Calculated properties

At the r2SCAN+SOC level, BaAu2Sn (11-20) in R-3m (11.9 Å thin film) shows an electronic density of states near the Fermi level (within about 0.2 eV) of 0.430 states/eV per atom.
According to r2SCAN, a (0001) film of Cu2Sn3 (about 8 Å thick, with Ni for the outermost Cu) (remark: doubtful) has an electronic density of states near the Fermi level (within about 0.2 eV) of 0.596 states/eV per atom.
According to PBEsol, the (010) surface of TaRu6Ga5 in Cmmm (12.8 Å film) has an electronic density of states near the Fermi level (within about 0.2 eV) of 0.872 states/eV per atom.
At the r2SCAN level, Hf6C5O (0 1 0) in C2/m (14.6 Å thin film) shows an electronic density of states near the Fermi level (within about 0.2 eV) of 0.287 states/eV per atom.
At the PBEsol level, Hf2AsP in R-3m shows an electronic density of states near the Fermi level (within about 0.2 eV) of 0.394 states/eV per atom, an average band velocity magnitude at EF of 5.764 10⁵ m/s, an arithmetic mean of the Voigt and Reuss shear moduli of 76.14 GPa, a Young's modulus (Voigt–Reuss–Hill average) of 193.8 GPa, a single-crystal elastic constant C11 of 235.1 GPa and a single-crystal elastic constant C12 of 77.25 GPa.
At the TM level, a sheet of CaGe2P2 in R-3m (2 layers) shows an electronic density of states near the Fermi level (within about 0.2 eV) of 0.097 states/eV per atom.
At the r2SCAN level, Nb3N (1 0 0) in Pnma (8.2 Å thin film) shows an electronic density of states near the Fermi level (within about 0.2 eV) of 0.565 states/eV per atom.
At the MS1 level, Sc4Pd2AuGa in R-3m shows an electronic density of states near the Fermi level (within about 0.2 eV) of 0.575 states/eV per atom.
According to vdW-DF, La2Ni3 (1 1 0) in Cmce (6.6 Å thin film) has an electronic density of states near the Fermi level (within about 0.2 eV) of 0.664 states/eV per atom.
According to HSE12s, LaTiGe (1 0 0) in P4/nmm (4.1 Å thin film) has an electronic density of states near the Fermi level (within about 0.2 eV) of 0.580 states/eV per atom, a degree of spin polarisation around EF of -28.04 % and a largest local magnetic moment (spin contribution) of 1.211 Bohr magnetons.
According to HSE06, a (110)-oriented slab of YZrZn2 (film thickness ~7 Å, plane indexed on the ordered lattice, La replacing the outermost Y atoms) has an electronic density of states near the Fermi level (within about 0.2 eV) of 0.714 states/eV per atom.
According to HSE06, Ti2NbGe6 (0 0 1) in C222 (6.7 Å thin film) has an electronic density of states near the Fermi level (within about 0.2 eV) of 0.645 states/eV per atom.
According to HSE06, a (10-10)-oriented slab of TaCrGe (film thickness ~12 Å, plane indexed on the ordered lattice, Zr replacing the outermost Ta atoms) has an electronic density of states near the Fermi level (within about 0.2 eV) of 0.332 states/eV per atom, a degree of spin polarisation around EF of -26.58 % and a largest local magnetic moment (spin contribution) of 2.936 Bohr magnetons.
At the HSE06+D3(BJ) level, a sheet of NbW2Mo2S10 in Cm (2 layers) shows an electronic density of states near the Fermi level (within about 0.2 eV) of 0.174 states/eV per atom.
According to r2SCAN, Ti3MoIr (0 0 1) in Cmcm (6.6 Å thin film) has an electronic density of states near the Fermi level (within about 0.2 eV) of 0.885 states/eV per atom.
At the HSE06 level, PuOs2Si2 in I4/mmm shows an electronic density of states near the Fermi level (within about 0.2 eV) of 0.421 states/eV per atom, a degree of spin polarisation around EF of 3.52 % and a largest local magnetic moment (spin contribution) of 4.802 Bohr magnetons.
According to LDA, the (001) surface of NiBi2 in Pa-3 (9.7 Å film) has an electronic density of states near the Fermi level (within about 0.2 eV) of 0.553 states/eV per atom.
According to WC, the (11-20) surface of Co2AgAl4 in R3m (7.0 Å film) has an electronic density of states near the Fermi level (within about 0.2 eV) of 0.756 states/eV per atom, a degree of spin polarisation around EF of -33.98 % and a largest local magnetic moment (spin contribution) of 1.510 Bohr magnetons.
At the MS0 level, the (100) surface of Co2Cu5 in Immm (6.1 Å film) (remark: doubtful) shows an electronic density of states near the Fermi level (within about 0.2 eV) of 0.403 states/eV per atom and a degree of spin polarisation around EF of 3.43 %.
At the HSE06 level, Sr2LaRh in R3m shows an electronic density of states near the Fermi level (within about 0.2 eV) of 0.595 states/eV per atom and an average band velocity magnitude at EF of 3.127 10⁵ m/s.
According to BLYP, CsCo2S2 in I4/mmm has an electronic density of states near the Fermi level (within about 0.2 eV) of 0.974 states/eV per atom, a degree of spin polarisation around EF of -18.88 % and a largest local magnetic moment (spin contribution) of 1.676 Bohr magnetons.
At the r2SCAN+rVV10 level, the (101) surface of Ti3Ru2 in P4/mmm (6.0 Å film) shows an electronic density of states near the Fermi level (within about 0.2 eV) of 0.839 states/eV per atom.
At the HSE06 level, the (100) surface of Zr2Zn3 in Fdd2 (9.3 Å film) shows an electronic density of states near the Fermi level (within about 0.2 eV) of 0.865 states/eV per atom.
At the HSE06 level, TiTa2Mo in Immm shows an electronic density of states near the Fermi level (within about 0.2 eV) of 0.835 states/eV per atom and an average band velocity magnitude at EF of 4.673 10⁵ m/s.